First-principles data

RPBE on r²SCAN geometries run on WN [Pm-3m], Al on N's site (remark: not checked against measurements) finished: solution energy (against bulk Al and N2) = 0.90 eV
PBEsol on r²SCAN geometries run on one Mg interstitial in carbon-doped oxide (SiCOH) with a methyl-to-Si ratio of 1/3, q = +2 e, Fermi level in mid-gap, arithmetic mean over the global-minimum sites of the cells (remark: not checked against measurements; the glass is a bond-switching model) finished: solution energy (against bulk Mg) = 0.50 eV, solution energy (against a free Mg atom) = -1.21 eV